Calculated properties

formula & case & theory & remark & log₁₀ of the equilibrium fractional surface coverage of the undissociated molecule at 250 °C, reactions excluded \\
\hline
methylated a-SiO$_{2}$ slab modeling SiOCH, bearing 2.8 Si-CH$_{3}$ groups and 1.4 OH groups per nm² & triethylaluminium adsorbed, 1.45 nm² cell, gas at 10 Pa & transition-state theory on rev-vdW-DF2//r2SCAN+rVV10 & not checked against measurements; one patch of a glass that a learned potential made; the slab may have a lower form & -6.6 \\